DFT results

polar orthorhombic (Pca21) Hf0.5Zr0.5O2 with Ba on 3.12% of the cation sites and compensating vacancies on 1.56% of the O sites, (111) film at +2% biaxial strain, one quasi-random Zr16Hf15BaO63 cell, single domain, axis 1 the long one and 3 along the polarization as counted from fluorite | r2SCAN+rVV10 | clamped-ion term e33^(0) 0.59 C/m2 | e33^int -2.04 C/m2 | clamped-ion elastic stiffness constant c33 407 GPa
wurtzite Ga0.75Sc0.25N with B on 8.33% of the cation sites, stress-free, one quasi-random Ga32Sc12B4N48 cell, single domain | r2SCAN+rVV10 | clamped-ion term e33^(0) -0.86 C/m2 | e33^int 2.43 C/m2 | clamped-ion elastic stiffness constant c33 409 GPa
Mg/Si co-substituted wurtzite AlN with cation-site fractions of 8.33% Mg and 8.33% Si, stress-free, one quasi-random Al40Mg4Si4N48 cell, single domain | r2SCAN+rVV10 | clamped-ion term e33^(0) -0.41 C/m2 | e33^int 1.90 C/m2 | clamped-ion elastic stiffness constant c33 470 GPa
wurtzite AlN alloyed with B at 4.17% of the cation sites, (0001) film at -1% biaxial strain, one quasi-random Al46B2N48 cell, single domain | r2SCAN+rVV10 | clamped-ion term e33^(0) -0.49 C/m2 | e33^int 1.77 C/m2 | clamped-ion elastic stiffness constant c33 506 GPa
polar Pca2₁ phase of Hf0.5Zr0.5O2 with 12.5 cat.% Ce, (001) film at 0% biaxial strain, one quasi-random Hf14Zr14Ce4O64 cell, single domain, axis 1 the long one and 3 along the polarization as counted from fluorite | r2SCAN+rVV10 | clamped-ion term e33^(0) 0.64 C/m2 | e33^int -2.27 C/m2 | clamped-ion elastic stiffness constant c33 424 GPa
O-doped wurtzite Al0.67Sc0.33N with O on 6.25% of anion sites and charge-compensating vacancies on 2.08% of cation sites, stress-free, one quasi-random Al31Sc16N45O3 cell, single domain | r2SCAN+rVV10 | clamped-ion term e33^(0) -0.49 C/m2 | e33^int 2.87 C/m2 | clamped-ion elastic stiffness constant c33 359 GPa
wurtzite Al0.75Sc0.25N with Zr on 12.5% of the cation sites and compensating vacancies on 4.17% of the cation sites, stress-free, one quasi-random Al28Sc12Zr6N48 cell, single domain | r2SCAN+rVV10 | clamped-ion term e33^(0) -0.36 C/m2 | e33^int 3.30 C/m2 | clamped-ion elastic stiffness constant c33 360 GPa
GaN (wurtzite), Sc content 25% of all cation sites, Sc in alternate (0001) layers only, stress-free, Ga36Sc12N48 cell, single domain | r2SCAN+rVV10 | clamped-ion term e33^(0) -0.91 C/m2 | e33^int 2.10 C/m2 | clamped-ion elastic stiffness constant c33 383 GPa
wurtzite GaN with B on 2.08% of the cation sites, stress-free, one quasi-random Ga47BN48 cell, single domain | r2SCAN+rVV10 | clamped-ion term e33^(0) -0.86 C/m2 | e33^int 1.63 C/m2 | clamped-ion elastic stiffness constant c33 472 GPa
polar orthorhombic (Pca21) Hf0.5Zr0.5O2 with Be on 3.12% of the cation sites and compensating vacancies on 1.56% of the O sites, (001) film at -2% biaxial strain, one quasi-random Zr16Hf15BeO63 cell, single domain, axis 1 the long one and 3 along the polarization as counted from fluorite | r2SCAN+rVV10 (remark: functionals disagree widely) | clamped-ion term e33^(0) 0.63 C/m2 | e33^int -1.57 C/m2
polar Pca2₁ phase of ZrO2 with 12.5 cat.% Ti, stress-free, one quasi-random Zr28Ti4O64 cell, single domain, axis 1 the long one and 3 along the polarization as counted from fluorite | r2SCAN+rVV10 | clamped-ion term e33^(0) 0.67 C/m2 | e33^int -3.51 C/m2 | clamped-ion elastic stiffness constant c33 429 GPa
polar orthorhombic (Pca2_1) ZrO2, Al on 6.25% of cation sites, Ga on 6.25% of cation sites, compensating O vacancies on 3.12% of O sites, stress-free, one quasi-random Zr28Al2Ga2O62 cell, single domain, axis 1 the long one and 3 along the polarization as counted from fluorite | r2SCAN+rVV10 (remark: the polar phase is strongly distorted) | clamped-ion term e33^(0) 0.41 C/m2 | e33^int -1.64 C/m2 | clamped-ion elastic stiffness constant c33 430 GPa
polar orthorhombic Hf0.5Zr0.5O2 doped with 6.25% La (cation-site basis) with both compensating (1.56%) and uncompensated (3.12%) vacancies on the O sites, stress-free, one quasi-random Hf15Zr15La2O61 cell, single domain, axis 1 the long one and 3 along the polarization as counted from fluorite | r2SCAN+rVV10 | clamped-ion term e33^(0) 0.58 C/m2 | e33^int -2.29 C/m2 | clamped-ion elastic stiffness constant c33 407 GPa
hexagonal wurtzite ZnO, (0001) film at +2% biaxial strain, single domain | r2SCAN+rVV10 | clamped-ion term e33^(0) -0.62 C/m2 | e33^int 2.25 C/m2 | clamped-ion elastic stiffness constant c33 282 GPa
Ca/Si co-substituted wurtzite Al0.67Sc0.33N with cation-site fractions of 2.08% Ca and 2.08% Si, stress-free, one quasi-random Al30Sc16SiCaN48 cell, single domain | r2SCAN+rVV10 | clamped-ion term e33^(0) -0.51 C/m2 | e33^int 3.03 C/m2 | clamped-ion elastic stiffness constant c33 363 GPa
polar orthorhombic HfO2 (No. 29) with Al on 6.25% of cation sites, filling adjacent cation planes perpendicular to the b axis one after another, and compensating vacancies on 1.56% of O sites, stress-free, Hf30Al2O63 cell, single domain, axis 1 the long one and 3 along the polarization as counted from fluorite | r2SCAN+rVV10 | clamped-ion term e33^(0) 0.55 C/m2 | e33^int -2.17 C/m2 | clamped-ion elastic stiffness constant c33 458 GPa